Calculated properties

FeCoNiIr [Pmmm] was studied in DFT-r2SCAN, where its absolute value of eQV_zz/h at the iridium nucleus equals 76.8 MHz and its highest pure quadrupole resonance frequency of iridium equals 39.8 MHz.
Within DFT-r2SCAN, Rb2Hg3ZnF12 [R-3m] is found to have an absolute value of eQV_zz/h at the mercury nucleus of 73.0 MHz and a highest pure quadrupole resonance frequency of mercury of 36.7 MHz.
SrIr3Cu2 [P6/mmm] was studied in DFT-r2SCAN, where its absolute value of eQV_zz/h at the iridium nucleus equals 414 MHz and its highest pure quadrupole resonance frequency of iridium equals 209 MHz.
Ba2Ir2Sn2B [C2/m] was studied in DFT-r2SCAN, where its absolute value of eQV_zz/h at the iridium nucleus equals 91.4 MHz and its highest pure quadrupole resonance frequency of iridium equals 46.1 MHz.
Sr2Pt4AuGe3 [P-4m2] was studied in DFT-r2SCAN, where its absolute value of eQV_zz/h at the gold nucleus equals 68.9 MHz and its highest pure quadrupole resonance frequency of gold equals 34.4 MHz.
Within DFT-r2SCAN, NbIr2Cu [I4/mmm] is found to have an absolute value of eQV_zz/h at the iridium nucleus of 288 MHz and a highest pure quadrupole resonance frequency of iridium of 144 MHz.
CaCoRu2B2 [Cmmm] was studied in DFT-r2SCAN, where its absolute value of eQV_zz/h at the cobalt nucleus equals 117 MHz, its highest pure quadrupole resonance frequency of cobalt equals 24.7 MHz, its Ru-site V_zz equals 6.76 ×10²¹ V/m², its EFG asymmetry (Ru) equals 0.36, its absolute value of eQV_zz/h at the ruthenium nucleus equals 75.2 MHz and its highest pure quadrupole resonance frequency of ruthenium equals 22.0 MHz.
CsAuTiSe3 [C2/m] was studied in r²SCAN+rVV10, where its absolute value of eQV_zz/h at the gold nucleus equals 654 MHz and its highest pure quadrupole resonance frequency of gold equals 331 MHz.